Computed values

Formula & Case & Method & ΔE$_{ZPE}$ for the forward barrier from the adsorbed state [eV] & ΔZPE (separated reactants → transition state) [eV] & ΔZPE of adsorption prior to reaction [eV] & Change in zero-point energy from isolated reactants to isolated products [eV] \\
\hline
α-cristobalite SiO2(101) with 4.9 single silanols per nm² & reaction O-AlEt2* + H → O-AlEt* + C2H6 (ligand's removal by a hydrogen atom; following O-H* + AlEt3 → O-AlEt2* + C2H6; the grafted Al is bonded to one O and one OH of the surface), 1.63 nm² cell & r²SCAN+rVV10 & 0.06 & 0.07 & 0.01 & 0.26 \\